Simulation summary

NiAs-type titanium monotelluride
functional: GGA-PBE
total magnetic moment per atom: 0.00 μB/atom